1. ThOs$_2$Si (Cmcm): RPBE energy of nitrogen adsorption with the revised Perdew–Burke–Ernzerhof (RPBE) functional -1.37 eV
2. SrTi$_3$O$_7$ (P2$_1$/m): r2SCAN mass per unit volume 4.25 g/cc, signed distance to the hull of all other phases (positive above) 4 meV per atom, E$_{coh}$ 6.63 eV per atom